Computed values

## SnGe2SiO8 (Pmmm), +2% uniaxial strain along [010]
PBE results
a: 2.921 Å
lattice constant b: 6.465 Å
lattice parameter c: 6.477 Å
mass per unit volume: 5.703 g/cm³
mean nearest-neighbour distance: 1.886 Å
minimum first-shell coordination distance d_min of Si: 1.819 Å

## IrCoNiSi6 (P3m1), at 4.5 GPa
PBEsol results
a: 3.819 Å
lattice parameter c: 9.425 Å
mass per unit volume: 6.674 g/cm³
mean nearest-neighbour distance: 2.296 Å
⟨dNN⟩ (Ir site, 8-fold coordination): 2.415 Å

## ordered ZnS0.5Se0.5 (P3m1, #156)
r²SCAN results
a: 3.907 Å
lattice parameter c: 19.17 Å
mass per unit volume: 4.753 g/cm³
mean nearest-neighbour distance: 2.369 Å
minimum first-shell coordination distance d_min of Se: 2.420 Å
first-shell Se bond distance (max.): 2.459 Å

## Sc2SeTe2, nanosheet
PBE results
a: 4.062 Å
mean nearest-neighbour distance: 2.795 Å
out-of-plane distance between the outermost atoms: 6.702 Å
minimum first-shell coordination distance d_min of Se: 2.641 Å
first-shell Se bond distance (max.): 2.641 Å

## MoTiC (P3m1, #156)
PBEsol results
a: 2.987 Å
lattice parameter c: 4.777 Å
mass per unit volume: 7.008 g/cm³
mean nearest-neighbour distance: 2.101 Å

## Mo5WN6 (C2/m, #12), +3% uniaxial strain along [001]
PBEsol results
a: 14.59 Å
lattice constant b: 2.809 Å
lattice parameter c: 5.835 Å
mass per unit volume: 10.38 g/cm³
mean nearest-neighbour distance: 2.173 Å
minimum first-shell coordination distance d_min of W: 2.168 Å

## ordered Ga0.5Al0.5P (P3m1, #156), +0.5% uniaxial strain along [0001]
r²SCAN results
a: 3.851 Å
lattice parameter c: 6.381 Å
mass per unit volume: 3.214 g/cm³
mean nearest-neighbour distance: 2.366 Å
minimum first-shell coordination distance d_min of P: 2.364 Å
first-shell P bond distance (max.): 2.388 Å

## cubic SnSrO3 (Pm-3m, #221), at 4 GPa
r²SCAN results
a: 4.036 Å
mass per unit volume: 6.423 g/cm³
mean nearest-neighbour distance: 2.185 Å
measured: SnSrO3 (orthorhombic, Pnma) at ambient pressure: density 6.56 g/cm³ (powder, X-ray density)